First-principles data

DFT (r2SCAN) predicts that Li2SeO4 (R-3) has a bulk modulus of 51 GPa.
DFT (r2SCAN) gives Ti2FeGe2 (C2/m) a net moment of 0.00 μB per atom.
r²SCAN+rVV10 shifted to the HSE06 gap gives K3Au3Bi2 (R-3m) a theoretical onset above band gap of 0.03 eV, an onset of direct absorption at 10 per μm of 1.79 eV, a direct absorption at 589 nm of 40 per μm and an efficiency of an ideal solar cell 0.5 μm thick by direct absorption of 31.9 %.
DFT (r2SCAN) gives Zn4B6O13 (I-43m) a distance to the next valence band of 0.00 eV.
DFT (r2SCAN) predicts that EuPdGe (P21/c) has a theoretical band gap of 0.00 eV.
r²SCAN+U+rVV10 predicts that ordered Hf0.5Ti0.5Cl3 (P-31c) has an electron mass (in the ab plane) of 3.9 m_e.
DFT (r2SCAN) predicts that Sc4InGaO (Cmcm) has a states at the Fermi level of 0.19 per eV per atom.
DFT (r2SCAN) gives PuReB2 (Pnma) an electrons per atom (filled shells, B 2p) of 2.3 and a band centre from the Fermi level (filled shells, B 2p) of -4.20 eV.